Calculated properties

Compound  Space group  Case  Method  Remark  Result
HfAuN  R-3m  (11-20) surface, 10.5 Å film  vdW-DF-C09  -  valence band maximum below the vacuum level 4.0 eV
orthorhombic CoNi  Pnma, orthorhombic  -  PBEsol  -  E_form 0.0 eV atom⁻¹
orthorhombic Rb2KOCl  Cmcm, orthorhombic  (110) surface, 3.9 Å film  HSE06  -  mean NN distance 2.648 Å; film thickness (nucleus to nucleus) 2.364 Å; min. internuclear distance 2.486 Å
tetragonal La2FeAlO6  I4/m, tetragonal  -  MACE-MPA-0+D3(BJ) (machine-learned potential)  not the ground state  min. optical phonon freq. at Γ (imag. as negative) -103.7 1/cm
orthorhombic Ca2NiCuSn4  Amm2, orthorhombic  (010) surface, 8.7 Å film  r2SCAN  -  E_surf 0.7 J/m²
monoclinic La8PdSn2  C2/m, monoclinic  (001) surface, 12.9 Å film  r2SCAN  -  work function Φ 2.9 eV
monoclinic Ga2Ge2O7  C2/m, monoclinic  Al incorporated on the Ge sublattice, 1 in 6  r2SCAN  -  a-axis length 6.099 Å; b 8.446 Å; lattice parameter c 4.882 Å; mean dopant-site bond length (CN = 4) 1.780 Å; relative change in volume per atom -0.355 %
trigonal SnGeSe3  P-31m, trigonal  Bi incorporated on the Sn sublattice, 1 in 6  HSE06  doubtful: the cells may differ in a second way, such as a distortion that only some of them made, so their differences needn't come from the stated change  density of states N(E) averaged over approximately E_F ± 0.4 eV 0.194 states/eV per atom
orthorhombic TiNi4Cu3  Fmmm, orthorhombic  Ta incorporated on the Ti sublattice, 1 in 4  HSE12s  -  density of states N(E) averaged over approximately E_F ± 0.4 eV 0.366 states/eV per atom
cubic Mg2NbIr  F-43m, cubic  -  PET-OMat-S (machine-learned potential)  -  polycrystalline P-wave velocity 5.059 km/s; v_t (polycrystal) 2.616 km/s; elastic-constant Debye temperature T_D 341.2 K
AgBS2  -  (100) slab, about 13 Å thick (on the ordered crystal's own axes), with Te for the outermost S  r2SCAN  -  calculated energy gap 1.3 eV
A15 Mo3Sn  -  Ta incorporated on the Sn sublattice, 1 in 8  vdW-DF3-opt1  doubtful: it includes the strain energy of another functional's geometry  energy of substitution 0.0 eV
TaW4S9Te  R3m  neutral F interstitial, 45-atom cell, from the pure elements  PET-MAD-S 1.6 (machine-learned potential)  doubtful: it includes the strain energy of another functional's geometry  defect formation energy -0.7 eV
rock-salt hafnium carbide  Fm-3m, cubic  Au incorporated on the Hf sublattice, 1 in 16  r2SCAN  -  density of states N(E) averaged over approximately E_F ± 0.4 eV 0.165 states/eV per atom
orthorhombic Ca3CrN3  Cmcm, orthorhombic  (001) surface, 5.0 Å film  r2SCAN+rVV10  -  valence band maximum below the vacuum level 3.3 eV
MgYPdAu  -  (110) film, about 12 Å thick, with Cu for the outermost Au  HSE06  -  calculated energy gap 0.0 eV
KMoPO5Cl  P4/nmm  (100) surface, 6.4 Å film  HISS  -  electron affinity χ 3.0 eV
monoclinic Y5SiTe5  C2/m, monoclinic  -  PBEsol  -  density of states N(E) averaged over approximately E_F ± 0.4 eV 0.236 states/eV per atom
tetragonal Ti5Ru4Rh  P4/mmm, tetragonal  -  r2SCAN  -  cell volume per atom 14 Å3/atom
tetragonal Sr2HfZrO6  P4/m, tetragonal  -  LDA  doubtful: the cell and its end members may not have kept one structure  mixing enthalpy with respect to Pmc21 SrZrO3 and Pmc21 SrHfO3 0.371 meV per atom
Ba2MoWO6  Fm-3m  -  r2SCAN-L  -  cell volume per atom 14 Å3/atom
hexagonal Sr3RhIn3Sn2  P-62m, hexagonal  (10-10) surface, 20.0 Å film  PBEsol  doubtful  density of states N(E) averaged over approximately E_F ± 0.2 eV 0.672 states/eV per atom
tetragonal ZrTiSi2Se2  P4mm, tetragonal  neutral vacancy on the Ti sublattice, 48-atom cell  CAM-B3LYP  doubtful  calculated widest DOS gap near the Fermi level E_F 1.273 eV; calculated energy gap between occupied and unoccupied states 1.273 eV
orthorhombic Au3In4Sb2  Immm, orthorhombic  (010) surface, 9.4 Å film  HISS  doubtful: it includes the strain energy of another functional's geometry  E_surf 0.5 J/m²